First-principles data

WRu (#166), (11-20) slab, t_film = 5.5 Å
functional: PET-OMat-S (machine-learned potential)
specific surface energy: 2.63 J m-2

In3AsSb2 (#156), (11-20) slab, t_film = 4.5 Å
functional: revPBE
remark: doubtful: it includes the strain energy of another functional's geometry
specific surface energy: 0.24 J m-2

ordered Hf0.5Ti0.5Si (#26), (010) slab, t_film = 5.1 Å
functional: PBE
specific surface energy: 2.31 J m-2

ordered SrCaSi0.5Ge0.5 (#31), (100) slab, t_film = 9.8 Å
functional: r²SCAN+rVV10
remark: doubtful: it includes the strain energy of another functional's geometry
specific surface energy: 0.89 J m-2

Nb2CN (#166), (11-20) slab, t_film = 6.3 Å
functional: PET-OMAD-S (machine-learned potential)
specific surface energy: 2.85 J m-2

AgSe (#216), (110) slab, t_film = 6.3 Å
functional: PBE
specific surface energy: 0.30 J m-2

AgZn2 (P63/mmc), (10-10) surface, 13.1 Å film
functional: r2SCAN
specific surface energy: 1.01 J m-2

TiTaAl4 (#38), (010) slab, t_film = 5.9 Å
functional: r²SCAN+SOC
remark: doubtful: it includes the strain energy of another functional's geometry
specific surface energy: 1.96 J m-2

GaSe (gallium monoselenide) (#194), (10-10) slab, t_film = 13.3 Å
functional: PET-MAD-S 1.6 (machine-learned potential)
specific surface energy: 0.26 J m-2

millerite (nickel sulphide) (#160), (11-20) slab, t_film = 14.1 Å
functional: r2SCAN
remark: doubtful: it includes the strain energy of another functional's geometry
specific surface energy: 0.66 J m-2

t-zirconium(IV) oxide, (100) slab, t_film = 3.6 Å
functional: PBE
specific surface energy: 0.77 J m-2
measured: ZrO2 (tetragonal, P42/nmc): mean surface energy = 0.9 J/m² (nanostructure, surface enthalpy, nanocrystalline samples, area from XRD crystallite size, oxide melt solution calorimetry)

fluorite-type platinum dialuminide, (111) slab, t_film = 3.4 Å
functional: PET-OMAD-S (machine-learned potential)
specific surface energy: 1.18 J m-2

ScAgS2 (R3m), (11-20) surface, 7.4 Å film
functional: PBEsol
specific surface energy: 0.58 J m-2

MoP (molybdenum monophosphide) (#187), (11-20) slab, t_film = 8.0 Å
functional: PET-OMAD-S (machine-learned potential)
specific surface energy: 2.55 J m-2

Ta3Ti (#65), (010) slab, t_film = 7.0 Å
functional: LDA
remark: doubtful: it includes the strain energy of another functional's geometry
specific surface energy: 2.70 J m-2

In2GaSb3 (#156), (11-20) slab, t_film = 9.0 Å
functional: PBE
remark: doubtful: it includes the strain energy of another functional's geometry
specific surface energy: 0.37 J m-2

SnSiO4 (P-421m), (100) surface, 4.5 Å film
functional: rigid-ion Morse (force field)
specific surface energy: 1.30 J m-2

Ta2NbC3 (#139), (110) slab, t_film = 9.0 Å
functional: PBE
specific surface energy: 1.56 J m-2

InScO3 (#161), (11-20) slab, t_film = 10.8 Å
functional: PBE
remark: doubtful: it includes the strain energy of another functional's geometry
specific surface energy: 1.26 J m-2

NaPb3 (Pm-3m), (111) surface, 16.8 Å film
functional: revPBE+D3(BJ)
remark: doubtful: it includes the strain energy of another functional's geometry
specific surface energy: 0.74 J m-2

SiO2 (silicon(IV) oxide) (#33), (010) slab, t_film = 14.1 Å
functional: SevenNet-0 (machine-learned potential)
specific surface energy: 1.88 J m-2
measured: SiO2 (phase not stated): mean surface energy = 0.307 J/m² (silica)

C14 HfAl2 (#194), (10-10) slab, t_film = 4.5 Å
functional: PBE
remark: doubtful: it includes the strain energy of another functional's geometry
specific surface energy: 1.77 J m-2

β-zinc pyrovanadate, (110) slab, t_film = 15.1 Å
functional: LDA+U
remark: doubtful: it includes the strain energy of another functional's geometry
specific surface energy: 0.81 J m-2

wurtzite indium mononitride, (10-10) slab, t_film = 12.4 Å
functional: PBEsol
specific surface energy: 1.36 J m-2